Simulation summary

[r²SCAN] cubic AgWO3 in Pm-3m: density of states N(E) averaged over approximately E_F ± 0.2 eV = 0.215 states/eV per atom